DFT results

With r2SCAN, we obtain for U2Ga3Al intermetallic in P-6m2, No. 187 a cell volume per atom of 21.5 A^3/atom.

With r2SCAN, we obtain for Ca3Cu6Ga5 intermetallic in Immm, No. 71 a cell volume per atom of 16.9 A^3/atom.

With r2SCAN, we obtain for Sc2WO6 (scandium tungsten oxide) in P4_2/mnm, No. 136 a cell volume per atom of 11.7 A^3/atom.

With r2SCAN, we obtain for NaBa3O (sodium barium oxide) in P6_3/mmc, No. 194 a cell volume per atom of 41.8 A^3/atom.